| Compound | Symmetry | Method | Remark | Relative energy E_rel (reference: I41md structure) [meV per atom] |
|---|---|---|---|---|
| WC-type niobium nitride | - | rSCAN | doubtful: it includes the strain energy of another functional's geometry | -33.78 |
| cubic niobium phosphide | Fm-3m, No. 225 | RPBE | doubtful: it includes the strain energy of another functional's geometry | 393.4 |
| cubic tantalum arsenide | F-43m, No. 216 | PW91 | doubtful: it includes the strain energy of another functional's geometry | 1022 |